Calculated properties

Si (space group Fd-3m), recoiling Si atom, bonded to 4 Si, 144-atom cell at 0 K, kicked along [1 -0.62 0.12], 43° from pointing at a bonded neighbour, on a line that passes 1.0 Å from the Si atom 3.7 Å ahead, one trajectory after a recoil of 17.2 eV
functional: r2SCAN
remark: not checked against measurements
excess potential energy ΔE_pot over the pristine lattice at the trajectory's highest-energy snapshot: 14.95 eV

(Ca, H) co-doped anatase TiO2 (1 Ca_Ti + 2 H_i in 8 f.u.), lowest arrangement found, stress-free, space group P1, the ideal anatase cell's axes a ≤ b
functional: r2SCAN+rVV10
remark: not checked against measurements; the cell is polar, so this may be a frozen ferroelectric's response; includes local shifts around the defects
P_ion (formal charges): 7.5 μC/cm2

the reaction CH3C(O)CHCHCHCH* → CH3C(O)CHCCHCH* + H* on Ir(111)
functional: harmonic transition-state theory on r2SCAN+rVV10//rev-vdW-DF2
remark: the same calculation in rev-vdW-DF2 missed its lab check on barriers
log10 of the rate constant of the forward reaction in s⁻¹ at 200 °C: 10.8
log10 of the rate constant of the forward reaction in s⁻¹ at 300 °C: 11.3
log10 of the rate constant of the forward reaction in s⁻¹ at 400 °C: 11.6
log10 of the site-normalized backward rate constant in s⁻¹ at unit coverages, 300 °C: 6.3

the gas-phase dissociation BeI → Be + I
functional: ωB97M-V//ωB97X-D3(BJ)
remark: not checked against measurements
bond dissociation energy D_0: 2.13 eV

ligand-exchange pathway from NbCl5 + SiH(CH3)3 to NbHCl4 + SiCl(CH3)3 in the gas phase
functional: transition-state theory with Eckart tunneling on r2SCAN-D4//ωB97X-D3(BJ)
remark: not checked against measurements
log10 k at 100 °C (high-pressure limit, k in cm³ molecule⁻¹ s⁻¹): -21.8
log10 k at 200 °C (high-pressure limit, k in cm³ molecule⁻¹ s⁻¹): -20.4
log10 k at 300 °C (high-pressure limit, k in cm³ molecule⁻¹ s⁻¹): -19.4
log10 k at 400 °C (high-pressure limit, k in cm³ molecule⁻¹ s⁻¹): -18.7

α-quartz SiO2 (space group P3221), N on O's site next to interstitial F, charge -1, spin 1/2, about C1 symmetry, nucleus: N with 2 Si at 1.69 to 1.73 Å, part of the defect and with the most spin
functional: r2SCAN on HSE06 geometries
remark: in a test radical the isotropic part was over 25% off the all-electron value
a_iso(¹⁴N): 53.1 MHz
b(¹⁴N) in A∥ = a + 2b: 40.3 MHz

HfO2 (Pca2₁), stress-free, uniform polarization reversal with oxygen crossing the cation planes, through Pbcm
functional: HSE06 on r2SCAN+rVV10 geometries
computed band gap (at the transition state): 5.9 eV

gas-phase reaction Ta(OH)5 → Ta(OH)4 + OH
functional: a collision-limit estimate on ωB97M(2)//PBE0-D3(BJ)
remark: not checked against measurements
log10 of an upper bound on the high-pressure rate constant in s⁻¹ at 200 °C: -33.8
log10 of an upper bound on the high-pressure rate constant in s⁻¹ at 300 °C: -24.7
log10 of an upper bound on the high-pressure rate constant in s⁻¹ at 400 °C: -18.3

gas-phase ion-pair formation e⁻ + GeMe2I2 → GeMe2I⁺ + I⁻ + e⁻
functional: B2GP-PLYP-D3(BJ)//ωB97X-D3(BJ)
remark: not checked against measurements
thermodynamic threshold energy at 0 K: 6.76 eV

elementary step AlHF* + * → AlF* + H* on Ru(0001)
functional: rev-vdW-DF2
aluminum-hydrogen distance in the activated complex (bond being broken): 2.40 Å
imaginary frequency of the transition state (magnitude, rigid slab): 418 cm-1
net adsorbate charge at the transition state from Bader analysis: 0.79 e

(0001) surface of α-Al2O3 with 2.9 HBr per nm² adsorbed on the clean surface, 1.37 nm² cell
functional: r2SCAN+rVV10
remark: from a provisional projection
mean ICOHP in the starting surface of the aluminum–oxygen back bonds that remain intact, surface Al subsequently bonded to 1 added Br: -6.94 eV
mean ICOHP of remaining aluminum–oxygen back bonds after the modification at surface Al attached to 1 added Br: -5.56 eV

wurtzite GaN co-doped with Zn (8.33% of cation sites) and Hf (8.33% of cation sites), (0001) film at -2% biaxial strain, one quasi-random Ga40Zn4Hf4N48 cell
functional: r2SCAN+rVV10
remark: not checked against measurements
piezoelectrically stiffened longitudinal sound velocity along the c axis: 7.55 km s⁻¹

AlSb (space group F-43m), Na substituting for Al
functional: r2SCAN+rVV10 with HSE06 band edges
remark: a further charge may be stable
most positive stable charge state: 0.00 e
lowest stable defect charge state: -2 e

Si3N4(0001) (β phase) covered by NH2 at 6.0 per nm² and NH at 6.0 per nm², etch step (*N)SiF3 + HCOOH(g) → *NH + SiF3(OCHO)(g) (HCOOH breaking the last Si-N back bond; once the site has reacted with 2 HF), 1.50 nm² cell
functional: ωB97M-V//r2SCAN+rVV10
remark: r2SCAN+rVV10 missed its lab check on barriers
activation barrier relative to the adsorbed state: 0.86 eV
transition-state energy vs. reactants at infinite separation: 0.20 eV
reverse activation barrier relative to an intermediate: 1.19 eV
max_(i<j) (E_j − E_i) along the reaction path, including desorption: 0.98 eV

m-ZrO2(-111) with 4.5 bridging OH nm⁻², after Cl substitution of 1.5 OH nm⁻², 1.33 nm² cell
functional: rev-vdW-DF2//r2SCAN+rVV10
change in the vacuum level from the unmodified surface, with potentials aligned deep in the slab: 0.55 eV

dissociation step *HCOOH → *HCO + *OH on the (321) facet of Mo
functional: optB88-vdW//rev-vdW-DF2
remark: not checked against measurements
reaction energy for separately adsorbed reactants and products: -1.85 eV